## Ru-Al compound Ru2Al3 [I4/mmm]
PBEsol results
electronic DOS in a window of about ±0.2 eV centered on the Fermi energy: 0.272 states/eV per atom

## ScIn3O6 [R3], Cd substituting for In (site 2 of 3), 8.33% Cd
LDA results
cell spin magnetic moment: 1 μ_B
largest local spin magnetic moment μ_spin: 0.127 μ_B

## ordered Sc0.75In0.25N [C2/m], (010) surface plane, 6.5 Å film
optB88-vdW results
computed direct gap Eg,dir: 0.990 eV

## Ti-Al compound TiAl4 [C2/m], (100) surface plane, 10.9 Å film
PBEsol results
electronic DOS in a window of about ±0.2 eV centered on the Fermi energy: 0.545 states/eV per atom